Simulation summary

Mg2TaN3 in C2/c, no. 15 by r²SCAN (remark: without LO-TO splitting) -> highest-frequency Γ mode without LO–TO splitting 813 cm⁻¹
ZnInAlTeSe3 in P1, no. 1, at T = 600 K by r2SCAN+rVV10 -> wavenumber below which vibrational modes carry 50% of the heat current 34 cm⁻¹, wavenumber below which vibrational modes carry 90% of the heat current 69 cm⁻¹
Cs2PoBr6 in Fm-3m, no. 225, mobile holes (h⁺) by HSE06+SOC -> thermoelectric power (TEP) at 300 K with doping of 1e+18 per cubic centimetre 706 μV K⁻¹, thermoelectric power (TEP) at 300 K with doping of 1e+19 per cubic centimetre 507 μV K⁻¹, thermoelectric power (TEP) at 300 K with doping of 1e+20 per cubic centimetre 308 μV K⁻¹, thermoelectric power (TEP) at 300 K with doping of 1e+21 per cubic centimetre 104 μV K⁻¹
potassium yttrium borohydride (KY(BH4)4) in Cmcm, no. 63 by r²SCAN -> E_form -0.36 eV/atom
CsCl-type PrCd by r²SCAN -> average phonon frequency of the Pr atoms 84 cm⁻¹, average phonon frequency of the Cd atoms 75 cm⁻¹
Zn2Sn2As3P in C2, no. 5 by r2SCAN+SOC (remark: The undoped crystal's own electrons and holes change the coefficient by 10 μV/K or more up to 10¹⁸ per cm³ at 600 K and up to 10¹⁹ at 900 K, and the second set's often at heavier doping and lower temperature too. Those values hang on the gap, and on giving electrons and holes the same relaxation time. r2SCAN usually makes a gap too narrow. HSE06 gives these bands a gap of 0.95 eV) -> thermopower of the undoped material at 300 K assuming DOS-proportional scattering -872 μV K⁻¹, thermopower of the undoped material at 600 K assuming DOS-proportional scattering -422 μV K⁻¹, thermopower of the undoped material at 900 K assuming DOS-proportional scattering -273 μV K⁻¹
germanium dioxide (GeO2) in Pna21, no. 33 by r²SCAN -> single-axis rms displacement u_rms (Ge, 0 K) 0.039 angstrom, single-axis rms displacement u_rms (O, 0 K) 0.063 angstrom
MgGaO(BO3) in Pnma, no. 62, at T = 300 K by r²SCAN -> phonon thermal conductivity (κ_ph) 8.0 W m-1 K-1, lattice thermal conductivity without isotope scattering 8.2 W m-1 K-1, phonon thermal conductivity for a grain size of 100 nm 5.2 W m-1 K-1, phonon thermal diffusivity 2.8 mm²/s, volumetric specific heat at constant volume 2.87 MJ/(m³ K), mode-heat-capacity-weighted average anharmonic linewidth as a percentage of frequency 1.9
AgIn5Se8 in P-42m, no. 111, conduction-band electrons by r2SCAN+SOC (remark: The undoped crystal's own electrons and holes change the coefficient by 10 μV/K or more up to 10¹⁸ per cm³ at 900 K, and the second set's often at heavier doping and lower temperature too. Those values hang on the gap, and on giving electrons and holes the same relaxation time. r2SCAN usually makes a gap too narrow. HSE06 gives these bands a gap of 1.19 eV) -> thermoelectric power (TEP) at 600 K with doping of 1e+18 per cubic centimetre -330 μV K⁻¹, thermoelectric power (TEP) at 600 K with doping of 1e+19 per cubic centimetre -154 μV K⁻¹, thermoelectric power (TEP) at 600 K with doping of 1e+20 per cubic centimetre -51 μV K⁻¹
GaAl2VO6 in R3, no. 146, at T = 600 K by r2SCAN+U -> phonon frequency below which 50% of the heat is carried for a grain size of 100 nm 125 cm⁻¹, phonon frequency below which 90% of the heat is carried for a grain size of 100 nm 378 cm⁻¹
Ca3AlN3 in P21/c by r²SCAN -> ν of the strongest IR band 614 cm⁻¹, intensity of the strongest IR band 845 km/mol, total intensity of the IR-active modes 7046 km/mol, highest polar LO phonon frequency 742 cm⁻¹
Ba2ZnSe2F2 in P-4m2 by r²SCAN -> r.m.s. amplitude of thermal vibration of F along the c-axis at T = 298 K 0.118 angstrom, rms displacement of F perpendicular to c at 298 K 0.107 angstrom
Ca11Si4O18S in I4/mmm, electrons by r2SCAN+SOC -> thermoelectric power (TEP) at 300 K with doping of 1e+18 per cubic centimetre -397 μV K⁻¹, thermoelectric power (TEP) at 300 K with doping of 1e+19 per cubic centimetre -208 μV K⁻¹, thermoelectric power (TEP) at 300 K with doping of 1e+20 per cubic centimetre -66 μV K⁻¹
C49 HfSi2 in Cmcm by r²SCAN -> phonon cut-off frequency ν_max 460 cm⁻¹, phonon band center 246 cm⁻¹, Debye temperature from the first moment of the phonon density of states 473 K, largest phonon band gap 26 cm⁻¹, energy of zero-point lattice vibrations 45.8 meV atom⁻¹, gravimetric heat capacity at constant volume (298 K) 0.280 J/g·K
Y2CuB4O10 in P21/c, no. 14 by r2SCAN and HSE06 -> electronic part of the relative permittivity (ε_el) 3.46, ionic dielectric constant ε_ion 6.54, refraction index 1.86, birefringence 0.051, below-bandgap Fresnel reflectance 0.090, electronic contribution to the polarizability 16.6 Å³ per formula unit
Ba2CaAg2S4 in C2/m, no. 12 by r2SCAN+rVV10 -> RMS atomic displacement (Ag, a axis, 298 K) 0.144 angstrom, b-axis RMS displacement of Ag at 298 K 0.135 angstrom, r.m.s. amplitude of thermal vibration of Ag along the c-axis at T = 298 K 0.146 angstrom, RMS atomic displacement (Ba, a axis, 298 K) 0.098 angstrom, b-axis RMS displacement of Ba at 298 K 0.100 angstrom, r.m.s. amplitude of thermal vibration of Ba along the c-axis at T = 298 K 0.102 angstrom